Simulation summary

compound; space group; case; theory; result
HfZrO4; Pc; (Si(Hf) + W(Hf)) complex, polar o-phase, Hf/Zr on alternating (001) planes, q = +2, defect point group C1; RPBE at r2SCAN's lattice; mean distance from Si to 4 O neighbours (for the defect's Si, 96-site cell, one k-point) 1.683 Å
polar orthorhombic HfO2; Pca21; (Al(Hf) + Si(Hf)) complex, charge state -1, C1 symmetry; RPBE at r2SCAN's lattice; mean distance from Si to 4 O neighbours (for the defect's Si) 1.676 Å
β-Ga2O3; C2/m; Si on Ga's site next to interstitial O, charge +1, at a 4-fold site of Ga and a 3-fold site of O, Cs symmetry; r2SCAN; "mean distance from Si to 4 O neighbours (for the defect's Si) 1.636 Å; bond length O-O (at the defect) 1.432 Å; net spin moment 0 μB"